Calculated properties

surface reaction Ir(acac)(CO)2* -> Ir(CO)2* + acac* on the (211) surface of Ir precovered with 6.6 CH3 per nm², 1.82 nm² cell, acac: acetylacetonate
functional: harmonic transition-state theory on RPBE//rev-vdW-DF2
remark: may be too fast, as any rise to the separated fragments isn't counted
log₁₀ of the reaction probability per gas-surface collision at 300 °C, without blocking by the layer: -28.4

reaction Ru(Me-amd)2(CO)2* → Ru(Me-amd)(CO)2* + Me-amd* on Ru(0001) precovered with 4.4 C2H5 per nm², 1.59 nm² cell, Me-amd: N,N'-dimethylacetamidinate
functional: harmonic transition-state theory on RPBE//rev-vdW-DF2
remark: the layer rearranges into a higher form than its reference, and a lower one may exist; the search may have missed a lower arrangement of the layer; DFT didn't follow the whole path; may be too fast, as any rise to the separated fragments isn't counted
log₁₀ of the reaction probability per gas-surface collision at 300 °C, without blocking by the layer: -38.4